Simulation summary

Compound; Symmetry; Case; Theory; Remark; Result
solid Hf(C15H39N4Si3)(NHtBu) (C15H39N4Si3 has SMILES C[Si](C)(C)[N-]CCN(CC[N-][Si](C)(C)C)CC[N-][Si](C)(C)C); -; molecular crystal, space group Cc, 2 formula units per primitive cell, hypothetical packing copied from the Zr analogue, an ordered model of a disordered crystal; PBE0-D4//rev-vdW-DF2; "the same calculation in rev-vdW-DF2 missed its lab check on differences between like compounds; melting and decomposition are ignored; this method overstates metal-organics' vapor pressures, on average over tenfold"; "log₁₀(P_sat/Pa) at 25 °C -2.3; log₁₀(P_sat/Pa) at 150 °C 3.5; log₁₀(P_sat/Pa) at 200 °C 4.9; log₁₀(P_sat/Pa) at 250 °C 6.1; solid–vapour equilibrium temperature at 1 Torr 385 K"
aluminum nitride; -; B_Al-S_N associate, charge 0, spin 1/2, about Cs symmetry, nucleus: Al with 4 N at 1.90 to 1.93 Å, 3.12 Å from the atom with the most spin, mean of 2 alike; hybrid DFT (HSE06); "this charge is never the stable one; the sign means little, as η is near 1"; "²⁷Al nuclear quadrupole coupling constant (NQCC) -1.51 MHz; η 0.98"
isolated slab with 8 metal-atom layers built from bulk ferroelectric Pca21 Hf₀.₅Zr₀.₅O₂ in the (101) orientation; -; c-axis polarization, plane-by-plane Hf/Zr alternation, top and bottom each with 3 NH in place of O per 37 Å² cell; r2SCAN+rVV10; "not checked against measurements; it may have no barrier to the lower form; only metastable"; "percentage change from bulk in the separation of cation layers 1 and 2 (labelled from the positively polarised face) -16.0 %; percentage change from bulk in the separation of cation layers 2 and 3 (labelled from the positively polarised face) 4.0 %; percentage change from bulk in the separation of cation layers 3 and 4 (labelled from the positively polarised face) 3.9 %; percentage change from bulk in the separation of cation layers 4 and 5 (labelled from the positively polarised face) 0.3 %; percentage change from bulk in the separation of cation layers 5 and 6 (labelled from the positively polarised face) 1.5 %; percentage change from bulk in the separation of cation layers 6 and 7 (labelled from the positively polarised face) 5.7 %"
MgO; Fm-3m; Li on Mg's site next to Ti on Mg's site, charge 0, spin 1/2, about Cs symmetry, nucleus: O with 1 Ti at 2.05 Å, 4 Mg at 2.06 to 2.11 Å and 1 Li at 2.21 Å, 2.05 Å from the atom with the most spin; r2SCAN on HSE06 geometries; in a test radical the isotropic part was over 25% off the all-electron value; "¹⁷O isotropic hyperfine coupling constant -2.44 MHz; ¹⁷O anisotropic HFCC A_aniso (A∥ = A_iso + 2A_aniso) -4.72 MHz"
copper (110) (clean starting surface, added chlorine coverage 11.2 nm⁻²); -; recoil ejection of Cl from the surface, single trajectory, topmost Cl bonded to 2 Cu atoms of the slab and given 4.817 eV of kinetic energy along the outward normal, 0.72 nm² supercell, T = 0 K; r2SCAN molecular dynamics; -; atomic-sphere magnetic moment of the Cl at t = 103.72 fs 0.43 Bohr magnetons
layered hexagonal Al₀.₇₅Sc₀.₂₅N alloyed with Ca and Si (4.17% and 4.17% of the cation sublattice, respectively), flat layers imposed; -; fully relaxed Al₃₂Sc₁₂Si₂Ca₂N₄₈ supercell, one special quasi-random structure; r2SCAN+rVV10; -; "effective coordination of Ca atoms 4.9; average length of bonds to Ca 2.239 angstrom; effective coordination of N atoms 4.4; average length of bonds to N 1.995 angstrom"
an interstitial N2 molecule in amorphous InGaZnO4 (cooled at 270 K/ps); -; mean over sites beside voids; r2SCAN + transition-state theory; "a learned potential made the glass; not checked against measurements; a lower hop is often missed; one hop doesn't show how mobile it is"; "log10 of the lowest-barrier hop rate per second for N₂ migration, charge 0, at 100 °C -13.2; log10 of the lowest-barrier hop rate per second for N₂ migration, charge 0, at 250 °C -5.9; log10 of the lowest-barrier hop rate per second for N₂ migration, charge 0, at 400 °C -1.9"
3C-SiC; F-43m; Al on Si's site next to B on Si's site, 3C polytype, charge -1, spin 1/2, about Cs symmetry, nucleus: Si with 4 C at 1.88 to 1.90 Å, 1.89 Å from the atom with the most spin, mean of 2 alike; hybrid DFT (HSE06); the isotropic part lacks core polarization; "²⁹Si principal hyperfine coupling constant (smallest in magnitude) 20.2 MHz; ²⁹Si hyperfine parameter A_2 (principal values ordered by magnitude) 21.7 MHz; ²⁹Si HF tensor principal value A_ii (largest in magnitude) 23.1 MHz"
tetragonal molybdenum disilicide; No. 139; La_Mo; PBEsol on r2SCAN geometries; "not checked against measurements; may not be converged with the cell's size"; La impurity formation energy, referenced to bulk La and bulk Mo 6.59 eV
CuAu-I ordered InGaAs2; P-4m2; Ta on Ga's site, an ordered alloy, in its lowest form at each charge; hybrid DFT (HSE06); not checked against measurements; "V_rel (q = +1, E_F = VBM) 7.8 Å^3; defect relaxation volume in charge state +1 at E_F = E_CBM 24.5 Å^3; dE_f/dε_∥ ((001) biaxial strain, tension positive, charge state +1, E_F = E_VBM) -90 meV/%; uniaxial-stress strain coefficient of the formation energy along [100], indexed in the tetragonal cell, tensile strain positive, q = +1, Fermi energy at the valence-band edge -44 meV/%"
amorphous In-Zn oxide (In:Zn = 1:2); -; "O atom (bonded to 2 In and 2 Zn; 3.30 Å from the defect) at an O vacancy (charge +2; the missing O was bonded to 1 In and 3 Zn; nearest metals Zn at 2.0 Å, Zn at 2.1 Å, Zn at 2.5 Å, In at 2.8 Å and In at 2.9 Å)"; DFT (r2SCAN); "such values missed their lab check; a learned potential made the glass; includes a lasting rearrangement of the glass"; "nuclear quadrupole coupling constant C_Q of ¹⁷O -4.02 MHz; quadrupole asymmetry parameter η 0.54"
Si(110) with adsorbed H covering the rest of the surface; -; band of the bend of SiH bonded to three Si (4 modes per cell) at the reacting site after the step SnH4(g) → SnH3* + H* (at two bonded surface atoms (bare Si and bare Si)), 1.3 nm² surface cell; DFT (PBEsol); "not checked against measurements; the product may have lower forms; rough, from few k-points"; in-plane IR intensity per cell (x + y) 1000 km/mol
sublimation 1/2 Ga2(C7H16NO)2(tBu)4(s) → GaC15H34NO(g) (C7H16NO has SMILES CC(C)(C)NCCC[O-]); -; molecular solid, space group C2/c, 4 f.u. per primitive cell, ordered approximation to the disordered crystal; r2SCAN-D4//rev-vdW-DF2; the same calculation in rev-vdW-DF2 missed its lab check on differences between like compounds; "electronic sublimation energy (no vibrational corrections) 114.6 kJ mol⁻¹; estimated sublimation enthalpy ΔH_sub at 298 K (static ΔE_sub − 2RT) 109.7 kJ mol⁻¹"
clean Cu₂O(111); -; Si atom (bonded to N and 3 C) of intact adsorbed SiMe3(NMe2), at a coverage of 0.81/nm²; r2SCAN+rVV10; "another termination may be more stable; the surface is metastable, as it has a lower form"; "interatomic distance between bonded Si and N atoms 1.84 angstrom; smallest bond length d(Si–C) 1.85 angstrom; maximum bond distance r_max(Si–C) 1.87 angstrom; vertical position with respect to the top non-H surface atom prior to adsorption 2.8 angstrom"
a-SiO₂ (4.1 OH/nm²); -; "band of the C-H stretch of CH2 bonded to C and N (the 3rd highest in wavenumber of 3 such; one mode per cell) at the reacting site after the step O-H* + SiMe3(NC4H8) → O-SiMe2(NC4H8)* + CH4, 1.5 nm² surface cell"; rev-vdW-DF2; "one small patch, and a learned potential made the glass; the product may have lower forms"; mean bond distance of the stretching bonds 1.107 angstrom
reaction Rh(C2H4)2(Cp)* → Rh(cyclo[CCHCHCHCH])(C2H4)2* + H* on Rh(211) precovered with 7.9 O per nm²; -; supercell area of 1.78 nm²; harmonic transition-state theory on r2SCAN+rVV10//rev-vdW-DF2; "the same calculation in rev-vdW-DF2 missed its lab check on clean surfaces' barriers; the layer rearranges into a higher form than its reference, and a lower one may exist; an adsorbate's ring lies on the surface, and has nearly left its metal; an adsorbed state may be short-lived; the barrier may be too high, as the path starts above the reactants' lowest state; the slab's lower magnetic state isn't used; may be too fast, as any rise to the separated fragments isn't counted"; "log10 of the rate constant of the forward reaction in s⁻¹ at 200 °C 5.7; log10 of the rate constant of the forward reaction in s⁻¹ at 300 °C 7.0; log10 of the rate constant of the forward reaction in s⁻¹ at 400 °C 8.0"
protonolysis reaction SiF₃I(g) + HI(g) → SiF₂I₂(g) + HF(g); -; -; transition-state theory with Eckart tunneling on CCSD(T)//ωB97X-D3(BJ); "the same calculation in ωB97M-V missed its lab check on rates; its basis overbinds saddles with such heavy atoms, so the barrier is probably too low"; "log₁₀ of the second-order rate constant (cm³ molecule⁻¹ s⁻¹) in the infinite-pressure limit at 100 °C -39.7; log₁₀ of the second-order rate constant (cm³ molecule⁻¹ s⁻¹) in the infinite-pressure limit at 200 °C -34.1; log₁₀ of the second-order rate constant (cm³ molecule⁻¹ s⁻¹) in the infinite-pressure limit at 300 °C -30.4; log₁₀ of the second-order rate constant (cm³ molecule⁻¹ s⁻¹) in the infinite-pressure limit at 400 °C -27.8"
shorted capacitor of monoclinic (P21/c) HfO2 (001) between RuAl(110) electrodes; -; 8 cation planes thick, clamped to the polar phase's lattice, twofold axis a along the polar phase's long axis, CsCl-type RuAl strained to fit the film, abrupt single-domain model; r2SCAN+rVV10; not checked against measurements; through-thickness electric field in the film (absolute value) 0.3 MV/cm
clean Ge(100)-p(2×2) with buckled dimers; -; Si atom (bonded to O and 3 C) of intact adsorbed SiMe3(OMe), at a coverage of 0.78/nm²; r2SCAN on r2SCAN+rVV10 geometries; -; "ground-state Bader charge of Si 2.89 e; Si Bader charge (core-hole state, incl. hole charge) 2.11 e; ΔN_Bader of the adsorbate (core-hole state minus ground state, overestimates charge transfer) 0.16"
tetragonal diplatinum silicide; No. 139; self-supporting film (orientation (112), thickness 1.22 nm), number of atomic layers: 6, T: 300 K, transport axis: [111̄]; RPBE on rescaled r2SCAN geometries; not checked against measurements; "ballistic Landauer conductance per unit width at μ − E_F = -0.2 eV 9.16 G₀/nm; ballistic Landauer conductance per unit width at μ − E_F = -0.1 eV 8.77 G₀/nm; ballistic Landauer conductance per unit width at μ − E_F = +0.1 eV 8.38 G₀/nm; ballistic Landauer conductance per unit width at μ − E_F = +0.2 eV 10.6 G₀/nm"
α-aluminium oxide; -; Ge_Al-Hf_Al associate, charge +1, spin 1/2, about C3 symmetry, nucleus: Al with 6 O at 1.83 to 2.05 Å, 2.92 Å from the atom with the most spin, mean of 3 alike; hybrid DFT (HSE06); "this charge is never the stable one; the sign means little, as η is near 1"; "²⁷Al nuclear quadrupole coupling constant (NQCC) 3.42 MHz; η 0.97"
Ru(0001), with a quarter layer of O in hcp hollows (2×2); -; "band of the Ru-C stretch of CH bonded to two C and Ru (mixed with the skeletal bend at CH bonded to two C and Ru; one mode per cell) at the reacting site after the step RuCp2 → Ru(C5H5)* + C5H5*, 1.0 nm² surface cell"; rev-vdW-DF2; "such values missed their lab check in r2SCAN+rVV10; another conformer than in r2SCAN+rVV10; the product may have lower forms"; harmonic wavenumber 369 1/cm
indium(III) phosphide; -; Cd_In-Hᵢ associate, charge 0, atom: P with 1 H at 1.41 Å and 3 In at 2.57 Å, 1.4 Å from the defect; r2SCAN ΔSCF; "such values missed their lab check, which had only other elements; one k-point can split like atoms by about 0.3 eV"; "P 2p BE shift vs. pristine crystal 0.66 eV; P 2p initial-state CLS vs. defect-free bulk 0.39 eV; final-state relaxation contribution to the P 2p BE shift from the perfect-lattice value 0.27 eV"
one P atom on free-standing monolayer 1H-MoS2 with O in place of one S of the upper face; -; where it lands from above; r2SCAN+rVV10; bonds of the sheet break open; "elevation above the sheet's mid-plane 2.15 angstrom; Bader charge on P 0.72 e; site-projected magnetic moment of P inside its PAW sphere 0.29 Bohr magnetons; shortest distance between the guest P and the O atoms of the sheet 1.62 angstrom; shortest distance between the guest P and the Mo atoms of the sheet 2.48 angstrom; maximum atomic displacement in the sheet 0.88 angstrom"